Crystal; Symmetry; System; observed; Method; Remark; Calculated band gap E_g [eV]
Sn3Sb2As; I4/mmm; (001) surface, 17.9 Å film; -; HSE12; -; 0.00
Hf2NbCN2; I4mm; -; -; HSEsol; -; 0.00
Ba2AuSe; Cmcm; -; -; HISS; -; 0.00
Hf4C2AsTe (11-20); P-6m2; film 3.4 angstroms in thickness; -; HSE; -; 0.00
HfTaNb2C4 (11-20); R3m; film 4.8 angstroms in thickness; -; GGA-PBEsol; -; 0.00
In3Te; R-3m; -; -; HSE; -; 0.00
NiAg2Zn5; I4/mmm; (100) surface, 10.0 Å film; -; GAM; -; 0.00
Fe4Co3Pd; I41/amd; -; -; r²SCAN; -; 0.00
Ca2RuGa3 (10-10); P63/mmc; film 4.7 angstroms in thickness; -; HSE; -; 0.00
In2Ga7BN10; P1; -; -; HSE; -; 2.41
Pd5Au2Te (100); I4/mmm; film 8.1 angstroms in thickness; -; r²SCAN; -; 0.00
YSi; P21/m; -; YSi (Cmcm): band gap = 0 eV (metallic, no gap); HSE; -; 0.00
PuRh3; Pm-3m; -; band gap = 0 eV (AuCu3 type, metallic, no gap); HISS; -; 0.00
PtAg; Pmmn; (010) surface, 9.4 Å film; -; HSEsol+SOC; -; 0.00
LiRuO3 (001); Pnma; film 10.0 angstroms in thickness; -; HSEsol; doubtful; 0.41
BaAu2P4; Fddd; -; -; r²SCAN; -; 0.46